Calculated properties

According to r2SCAN+rVV10, monoclinic In2GaSnSe6 in C2/c, no. 15 has a calculated band-gap energy of 0.00 eV.
According to r2SCAN+U, U2PuO6 in Immm has a calculated band-gap energy of 0.14 eV.